Simulation summary

Task: estimate the r²SCAN result for the (0001) surface of SrBi2O6 (space group P-31m, trigonal).
Answer: surface energy 0.7 J/m2

Task: estimate the r²SCAN result for the (221) surface of FeIr3 (space group Pm-3m, cubic).
Answer: surface energy 2.6 J/m2

Task: estimate the r²SCAN result for the (001) surface of NaLaPdO3 (space group C2/m, monoclinic).
Answer: surface energy 0.5 J/m2

Q: What does r²SCAN give for the (101) surface of RbSnTe2 (space group I4/mcm, tetragonal) (remark: perhaps lowered by a distortion)?
A: The surface energy is 0.1 J/m2.

Q: What does r2SCAN+rVV10 give for the (111) surface of Hg3Cd8FeTe12 (space group P1, triclinic) (remark: may be polar)?
A: The surface energy is 0.4 J/m2.

Task: estimate the r²SCAN result for the (10-12) surface of SrCa2P2 (space group P-3m1, trigonal).
Answer: surface energy 0.7 J/m2

Q: What does r2SCAN+rVV10 give for the (111) surface of AuCu3-type PrSn3?
A: The surface energy is 0.7 J/m2.

Q: What does PBEsol give for the (101) surface of Ti2Si (space group I4/mcm, tetragonal)?
A: The surface energy is 2.4 J/m2.

Q: What does r²SCAN give for the (011) surface of La4Al2O9 (space group P21/c, monoclinic)?
A: The surface energy is 1.1 J/m2.

Task: estimate the r²SCAN result for the (100) surface of Zn2SeS (space group P-4m2, tetragonal).
Answer: surface energy 0.5 J/m2

Q: What does r²SCAN give for the (11-1) surface of In28Ga3AlO48 (space group P-1, triclinic)?
A: The surface energy is 1.0 J/m2.

Task: estimate the r²SCAN result for the (11-21) surface of Li2CaPt3 (space group P6/mmm, hexagonal).
Answer: surface energy 1.1 J/m2

Q: What does r2SCAN+rVV10 give for the (101) surface of RbHgSbSe3 (space group P21/c, monoclinic)?
A: The surface energy is 0.3 J/m2.

Q: What does r²SCAN give for the (121) surface of Sc6Ni2Ge (space group Immm, orthorhombic) (ISPIN = 1)?
A: The surface energy is 1.4 J/m2.

Task: estimate the r2SCAN+U result for the (310) surface of Zn16TiW7O32 (space group C2, monoclinic) (remark: perhaps lowered by a distortion).
Answer: surface energy 0.5 J/m2

Task: estimate the r²SCAN result for the (0001) surface of FeCo3Al2 (space group P-3m1, trigonal).
Answer: surface energy 2.5 J/m2

Task: estimate the r²SCAN result for the (11-1) surface of Cd2Zn2TeSe3 (space group C2, monoclinic).
Answer: surface energy 0.3 J/m2

Q: What does r²SCAN give for the (11-23) surface of Ga3VO7 (space group R3m) (remark: may be polar)?
A: The surface energy is 1.2 J/m2.

Task: estimate the PBEsol result for the (111) surface of LiMgCuAl (space group F-43m, cubic).
Answer: surface energy 1.1 J/m2

Task: estimate the r2SCAN+rVV10 result for the (105) surface of Sc3MgIn (space group I4mm).
Answer: surface energy 1.3 J/m2

Task: estimate the r2SCAN+rVV10 result for the (211) surface of MgCdGe2As4 (space group I-4, tetragonal).
Answer: surface energy 0.8 J/m2

Q: What does r²SCAN give for the (111) surface of Dy2Au3Ga5 (space group Cmc21)?
A: The surface energy is 1.2 J/m2.

Task: estimate the r²SCAN result for the (210) surface of MgBeO2 (space group Pna21, orthorhombic).
Answer: surface energy 1.4 J/m2

Q: What does r²SCAN give for the (100) surface of GGG (Gd3Ga5O12)?
A: The surface energy is 1.5 J/m2.